Simulation summary

DFT (r2SCAN) run on Ta4AuC2As (space group P-6m2), -0.8% biaxial strain in the (0001) plane finished: unit-cell parameter a = 3.234 Å, cell length c = 12.72 Å, theoretical density = 14.70 g/cm³, mean nearest-neighbour distance = 2.330 Å, min. Ta–1NN distance = 2.175 Å, distance from Ta to its farthest first-shell neighbor = 2.214 Å
DFT (r2SCAN) run on Sb1 Sc2 Se1 (space group R-3m) finished: unit-cell parameter a = 4.001 Å, cell length c = 19.77 Å, theoretical density = 5.281 g/cm³, mean nearest-neighbour distance = 2.813 Å, min. Se–1NN distance = 2.788 Å, distance from Se to its farthest first-shell neighbor = 2.788 Å
DFT (PBEsol) run on Ba1 O12 Sn4 Sr1 Ti2 (space group I4mm), -1% (001) biaxial strain finished: unit-cell parameter a = 5.574 Å, cell length c = 16.88 Å, theoretical density = 6.256 g/cm³, mean nearest-neighbour distance = 2.071 Å, min. Ba–1NN distance = 2.676 Å, distance from Ba to its farthest first-shell neighbor = 3.022 Å
DFT (r2SCAN) run on Al3 As4 Ga2 Sb1 (space group Imm2) finished: unit-cell parameter a = 4.087 Å, b-axis lattice constant = 4.087 Å, cell length c = 28.80 Å, theoretical density = 4.433 g/cm³, mean nearest-neighbour distance = 2.485 Å
DFT (r2SCAN) run on niobium dioxide (space group I41/amd), +3% (001) biaxial strain finished: unit-cell parameter a = 4.133 Å, cell length c = 8.718 Å, theoretical density = 5.571 g/cm³, mean nearest-neighbour distance = 2.067 Å, min. Nb–1NN distance = 2.067 Å, distance from Nb to its farthest first-shell neighbor = 2.121 Å [measured: unstrained NbO2 (I41/a): density = 5.9 g/cm³ (single crystal, 293 K)]
DFT (PBEsol) run on MnPt7 (space group Cmmm), +0.75% biaxial strain in the (001) plane finished: unit-cell parameter a = 5.520 Å, b-axis lattice constant = 11.16 Å, cell length c = 3.855 Å, theoretical density = 19.86 g/cm³, mean nearest-neighbour distance = 2.724 Å, min. Pt–1NN distance = 2.718 Å
HSE06+D3 run on Bi2Sb4SeTe8 (space group Cm), +3.6% biaxial strain in the (001) plane finished: unit-cell parameter a = 23.03 Å, b-axis lattice constant = 4.429 Å, cell length c = 11.09 Å, theoretical density = 6.642 g/cm³, mean nearest-neighbour distance = 2.993 Å, min. Sb–1NN distance = 2.713 Å
hybrid DFT (HSE06) run on As1 Ba1 Hf1 O8 P1 (space group Cm) finished: unit-cell parameter a = 8.651 Å, b-axis lattice constant = 5.430 Å, cell length c = 7.932 Å, theoretical density = 4.905 g/cm³, mean nearest-neighbour distance = 1.733 Å, β (conventional cell) = 92.63 deg
rev-vdW-DF2 run on Ir3 Mn1 O8 (space group R-3m), uniaxial strain ∥ [11-20]: -1% finished: unit-cell parameter a = 6.169 Å, cell length c = 12.87 Å, theoretical density = 8.983 g/cm³, mean nearest-neighbour distance = 1.976 Å, min. Ir–1NN distance = 2.004 Å, distance from Ir to its farthest first-shell neighbor = 2.028 Å
DFT (r2SCAN) run on Ge1 O8 Ti2 Zr1 (space group Cm) finished: unit-cell parameter a = 10.64 Å, b-axis lattice constant = 3.808 Å, cell length c = 7.576 Å, theoretical density = 4.488 g/cm³, mean nearest-neighbour distance = 1.916 Å, β (conventional cell) = 110.9 deg
hybrid DFT (HSE06) run on Sr2Ca4SeTe5 (space group C2/m), +1% uniaxial strain along [010] finished: unit-cell parameter a = 7.844 Å, b-axis lattice constant = 13.76 Å, cell length c = 7.839 Å, theoretical density = 4.387 g/cm³, mean nearest-neighbour distance = 3.146 Å, min. Te–1NN distance = 3.173 Å
DFT (r2SCAN) run on NiAgCuAl (space group Pmmm), +3% biaxial strain in the (001) plane finished: unit-cell parameter a = 3.623 Å, b-axis lattice constant = 3.896 Å, cell length c = 3.810 Å, theoretical density = 7.938 g/cm³, mean nearest-neighbour distance = 2.629 Å, min. Ni–1NN distance = 2.629 Å
DFT (r2SCAN) run on Cd3 Hg2 Se4 Te1 (space group Imm2) finished: unit-cell parameter a = 4.426 Å, b-axis lattice constant = 4.428 Å, cell length c = 31.00 Å, theoretical density = 6.460 g/cm³, mean nearest-neighbour distance = 2.688 Å, min. Cd–1NN distance = 2.663 Å
DFT (PBEsol) run on Co1 Fe3 Ni2 Pt2 (space group Pmmm), uniaxial strain ∥ [100]: -1.5% finished: unit-cell parameter a = 3.599 Å, b-axis lattice constant = 3.691 Å, cell length c = 7.213 Å, theoretical density = 12.72 g/cm³, mean nearest-neighbour distance = 2.540 Å, min. Fe–1NN distance = 2.526 Å
PBE+U run on Rb2Ni2ZnO4 (space group C2/c) finished: unit-cell parameter a = 15.57 Å, b-axis lattice constant = 6.556 Å, cell length c = 5.814 Å, β (conventional cell) = 101.7 deg
DFT (r2SCAN) run on rock-salt cadmium oxide finished: unit-cell parameter a = 4.724 Å, theoretical density = 8.088 g/cm³, mean nearest-neighbour distance = 2.362 Å, min. Cd–1NN distance = 2.362 Å, distance from Cd to its farthest first-shell neighbor = 2.362 Å [measured: a = 4.7 Å, density = 8.15 g/cm³ (293 K, crystalline)]